Simulation summary

HSE12s gives ordered Pd₂AgZn₀.₅Hg₀.₅ [#47] (3/3 superlattice) a D(E) averaged from about 0.4 eV below to about 0.4 eV above EF of 0.188 states/eV per atom.
r²SCAN+SOC predicts that CaLaTeSe [#123] (3/3 superlattice) has a D(E) averaged from about 0.4 eV below to about 0.4 eV above EF of 0.387 states/eV per atom.
PBEsol gives Th₂CuAgAsPO₂ [#25] (1/1 superlattice) a D(E) averaged from about 0.4 eV below to about 0.4 eV above EF of 0.046 states/eV per atom.
PBEsol gives Mo₄AlRuN₂ [#187] (2/2 superlattice) a D(E) averaged from about 0.4 eV below to about 0.4 eV above EF of 0.668 states/eV per atom.
PBEsol predicts that NbVRu₄Zn₂ [#123] (2/2 superlattice) has a D(E) averaged from about 0.4 eV below to about 0.4 eV above EF of 0.656 states/eV per atom.
SCAN gives LaCoSi₃ [#107] a D(E) averaged from about 0.4 eV below to about 0.4 eV above EF of 0.343 states/eV per atom.
PBEsol gives Cu₂AuGaSe₂S₂ [#42] (1/1 superlattice) a D(E) averaged from about 0.4 eV below to about 0.4 eV above EF of 0.555 states/eV per atom.
r2SCAN predicts that Nb₂CrRh [#123] has a D(E) averaged from about 0.4 eV below to about 0.4 eV above EF of 0.749 states/eV per atom.
r²SCAN+SOC gives CrRuFeGa [F-43m] a D(E) averaged from about 0.4 eV below to about 0.4 eV above EF of 0.991 states/eV per atom, a maximum local spin moment of 2.236 μ_B and a maximum absolute local orbital moment of 0.073 μ_B.
LDA gives ordered ZrSi₀.₅Ge₀.₅ [#26] (1/1 superlattice) a D(E) averaged from about 0.4 eV below to about 0.4 eV above EF of 0.317 states/eV per atom.
LDA predicts that ZrTa₂N [#129] has a D(E) averaged from about 0.4 eV below to about 0.4 eV above EF of 0.695 states/eV per atom.
LAK predicts that ZrTa₃Sn₂ [#42] has a D(E) averaged from about 0.4 eV below to about 0.4 eV above EF of 0.598 states/eV per atom.